Simulation summary

compound & case & method & remark & C 1s XPS peak shift in binding energy, referenced to C with 4 bonded H neighbours in CH$_4$ vapour [eV] \\
\hline
Si(100)-(2×1), with one H on each dimer atom & C atom (in C5H12CuNO; bonded to H, O and 2 C) of the adsorbed product of the step Si-H* + Cu(dmap)2 → Si-Cu(dmap)* + Hdmap (dmap = 1-dimethylamino-2-propoxo), coverage 0.85 per nm² & HSE06 ΔSCF on r²SCAN+rVV10 geometries & not checked against measurements; the product may have lower forms & -0.49 \\